DFT results

According to PBE+D3(BJ), rhombohedral SbBiSeTe<sub>2</sub> [R3m] has a cell parameter a of 4.244 Å, a lattice parameter c of 29.51 Å, a ρ of 7.196 g/cm3, a mean nearest-neighbor separation of 3.018 Å and an average interlayer distance d of 9.836 Å.
At the PBE+D3 level, a 2D form of rhombohedral BiSbTe<sub>3</sub> [R3m] (1 monolayer) shows a conduction-band effective mass of 0.10 m₀.